DFT results

Task: estimate the GGA-PBE result for Ga₃Nd₄Ni₅ (Pm).
Answer: shear modulus 21 GPa and elastic modulus (E) 58 GPa